Simulation summary

Q: What does r²SCAN molecular dynamics give for the recoil ejection of MoCl from the surface of 1L MoS2 with 2.9 Cl_S substitutions per nm² (Mo at z_top − 1.90 Å (z_top = highest atom), MoCl kicked as one unit along the outward normal with its shared ligands, bonded to the surface via 4 Mo-S, 1 Mo-Cl and 2 Cl-Mo, A = 1.40 nm², T = 0 K) (remark: not checked against measurements)?
A: The estimated kinetic energy of outward center-of-mass motion of escaped MoClS for a recoil of 14.76 eV is 0.69 eV and the estimated kinetic energy of outward center-of-mass motion of escaped MoCl for a recoil of 16.04 eV is 2.44 eV.